First-principles data

Compound  System  Theory  Remark  Transition-state energy relative to the gas-phase reactant [eV]
the reaction HI* → H* + I* on Si-terminated tetragonal MoSi2(112) precovered with 14.5 O per nm²  1.24 nm² cell  RPBE//rev-vdW-DF2  the layer has a lower arrangement that the search missed; the surface itself rearranges; may include a further rebuilding of the surface; any barrier to entering the layer is left out  0.03
the reaction Mo(C6H6)(CO)3* → Mo(C6H6)(CO)2* + CO* on Mo(110) precovered with 11.4 O per nm²  1.75 nm² cell  RPBE//rev-vdW-DF2  the layer has a lower arrangement that the search missed; the layer rearranges into a higher form than its reference, and a lower one may exist  1.67